Simulation summary

formula & space group & case & theory & remark & result \\
\hline
ordered InTe$_{0.5}$S$_{0.5}$ & R-3m & - & LDA & - & E$_f$ -0.4 eV per atom \\
NaCuH2S2 & Pccm & +1% biaxial strain in the (010) plane, other dimensions held & HSE03 & - & calculated minimum vertical band gap 2.788 eV \\
SiGe2C & P3m1 & - & rev-vdW-DF2 & - & DOS within ~0.2 eV of E$_F$ 0.363 states/eV per atom; average Fermi velocity 6.838 10⁵ m/s \\
Na$_2$SrSnO$_4$ & P-6m2 & uniaxial strain ∥ [0001]: +1.6% & HSE06@PBE & - & calculated VBM–CBM gap 1.8 eV \\
Mg$_3$Al$_2$N$_4$ & C2/c & (010) plane strained biaxially by -1.5% & PBEsol & - & lowest optical-branch frequency at the BZ center (negative for an imaginary mode) 174.5 cm⁻¹; average electronic part of the relative permittivity 4.896; zero-frequency electronic refractive index (directional average) 2.213 \\
LiAgGeS$_3$ & P2$_1$ & - & r2SCAN & - & hole eff. mass (directional harmonic avg.) 1.675 mₑ \\
CoNiIn$_2$ & P4/mmm & (100) plane strained biaxially by +2% & LDA & - & magnetic moment 0.1 μB/atom \\
Mo4STe7 & Pm & - & LDA & - & electron effective mass m* 0.61 mₑ \\
Pb$_4$SnSe$_5$ & R-3m & (0001) plane strained biaxially by -0.5% & GFN1-xTB (tight binding) & - & V/N 25 Å³ per atom \\
HfTiO4 & I-4m2 & - & RPBE & - & electron effective mass m* 0.84 mₑ \\
Cs$_2$PbSnBr$_2$Cl$_4$ & I4/mmm & - & r2SCAN & - & E$_f$ -1.6 eV per atom \\
AuBiS$_2$ & P-6m2 & - & HSE06 & - & calculated minimum vertical band gap 2.364 eV \\
CsCl-type CsAu & - & uniaxial strain ∥ [001]: -1.2% & PBE & without LO-TO splitting & highest-frequency Γ mode without LO–TO splitting 48 cm⁻¹ \\
KHgCl$_3$ & Pm-3m & - & PBE & - & V/N 30 Å³ per atom \\
Al2SeS & R3m & -1.2% biaxial strain in the (0001) plane & PBE+D4 & - & V/N 22 Å³ per atom \\
ordered In$_{0.5}$Ga$_{0.5}$As$_{0.5}$Sb$_{0.5}$ & R3m & - & revPBE & - & V/N 31 Å³ per atom \\